First-principles data

## B at an Mo site in a-Mo2C, mean value over the sites sampled
PBEsol on r2SCAN geometries results
remark: not checked against measurements; a learned potential made the glass; sites were chosen for an easy hop of the host's atom
migration barrier into a neighboring Mo vacancy: 1.07 eV

## AlN (F-43m), in shear on (111) along [-1-12], other stresses relaxed
r2SCAN results
remark: past the first instability in r2SCAN
lowest vibrational frequency of a small supercell strained 21% in shear (rigid translations removed, imaginary shown as negative): 5.11 THz
lowest vibrational frequency of a small supercell strained 31.5% in shear (rigid translations removed, imaginary shown as negative): 2.72 THz

## second saddle point on the path by which F⁻ cleaves the W–O bond of the WO3 model compound WO2(OH)-OWO2OH in water, 6 further explicit waters, etchant at 1 mol/L, a path on which the metal first binds the new group; at this point: W-O breaks
B3LYP-D4/C-PCM results
W–O_LG distance (LG: leaving group): 3.073 Å
imaginary frequency magnitude: 72 cm⁻¹

## gaseous W(CO)4(PMe3), name: tetracarbonyl(trimethylphosphine)tungsten
PBE0-D3(BJ)//ωB97X-D3(BJ) results
remark: not checked against measurements
IP_vert: 7.45 eV
first adiabatic ionization energy: 7.28 eV
electron affinity (vertical): 1.41 eV
adiabatic electron affinity: 1.64 eV
anion vertical electron detachment energy (VEDE): 1.91 eV

## SiCl2OCH3* scission to SiClOCH3* + Cl* on Si-terminated ZrSi2 (021) (axis convention c < a < b)
r2SCAN+rVV10//rev-vdW-DF2 results
remark: not checked against measurements
ΔEr (each adsorbed species calculated separately): -0.33 eV

## N absorbed interstitially just beneath the Ti5Si3(0001) surface with Si/Ti termination, most stable subsurface site within 2.15 Å of the surface, 2.1 N per nm²
rev-vdW-DF2 results
lowest of the three N normal-mode frequencies in a rigid host: 458 cm⁻¹
frequency ν of the second stiffest of the three localized N modes with the host held fixed: 504 cm⁻¹
ν_max(N) (highest of 3 modes, fixed host): 506 cm⁻¹

## Si(100)-2×1 slab with the dangling bond of every dimer atom saturated by one H, reaction Si-H* + Ge(NMe2)4 → Si-Ge(NMe2)3* + HNMe2 (ligand exchange on a hydrogen-ended surface), 1.18 nm² supercell
r2SCAN+rVV10 results
remark: its k-points omit Γ, so the gap may be too wide
slab HOMO energy vs. vacuum before reaction: -5.26 eV
pre-reaction slab LUMO (vs. vacuum): -3.56 eV
highest occupied level of the slab relative to the vacuum level after the reaction and removal of any gaseous product: -4.75 eV
lowest unoccupied orbital energy of the slab on the vacuum scale after the step, once any gaseous product has left: -3.27 eV

## rhombohedral YOF (R-3m), yttrium-site chromium (Cr_Y), at the chemical-potential limit giving the lowest formation energy, Δμ(Cr) = 0 eV, Δμ(Y) = -3.71 eV (elemental references)
r2SCAN with HSE06 band edges results
remark: not checked against measurements
defect formation energy at the valence band maximum (q = +3): -3.34 eV
defect formation energy at the valence band maximum (q = +2): -2.37 eV
defect formation energy at the valence band maximum (q = +1): -0.89 eV
defect formation energy at the valence band maximum (q = 0): 2.20 eV
defect formation energy at the valence band maximum (q = -1): 6.14 eV
defect formation energy at the valence band maximum (q = -2): 12.00 eV

## orthorhombic TiSi2 (Fddd), silicon-site cadmium (Cd_Si)
RPBE on r2SCAN geometries results
remark: not checked against measurements
Cd impurity formation energy, referenced to bulk Cd and bulk Si: 2.28 eV

## hexagonal BeO (P63mc), cleavage along the (10-10) plane, hexagonal wurtzite, split between atomic layers originally 1.56 Å apart, Be and O in both surface layers
r2SCAN results
remark: on a k-mesh that may miss the band edges
theoretical band gap at a rigid opening of 0.15 Å: 8.40 eV
theoretical band gap at a rigid opening of 0.3 Å: 8.15 eV
theoretical band gap at a rigid opening of 0.4 Å: 7.90 eV
theoretical band gap at a rigid opening of 0.45 Å: 7.75 eV
theoretical band gap at a rigid opening of 0.6 Å: 7.22 eV
theoretical band gap at a rigid opening of 0.8 Å: 6.51 eV

## CdTe, tellurium-site phosphorus next to tellurium-site arsenic (P_Te–As_Te), charge +1, Cs symmetry, atom: the defect's P, with 1 As and 3 Cd as neighbours
r2SCAN results
Einstein frequency along the stiffest axis (all other atoms fixed): 319 cm⁻¹
Einstein-oscillator wavenumber ν̃_E for one atom vibrating along its second-stiffest axis in an otherwise rigid lattice: 269 cm⁻¹
lowest principal Einstein frequency of the atom with the rest of the lattice held fixed: 224 cm⁻¹

## hydroxylated bixbyite Y2O3(111), with 3.1 bridging OH per nm², surface O atom (bonded to H and 2 Y; donating an H bond to O; 0.1 Å above the adsorbate-free surface's top heavy atom) beside reacted acetylacetone (enol) (split into C5H7O2 (on Y) and H (on O)), coverage 0.52 per nm²
HSE06 ΔSCF on r2SCAN+rVV10 geometries results
remark: its lab check passed, but had no case like this; other products may be lower
O 1s core-level binding energy (CLBE, from the surface's pre-adsorption vacuum level, aligned to one measured peak): 534.37 eV
O 1s binding energy shift relative to the substrate peak: 1.56 eV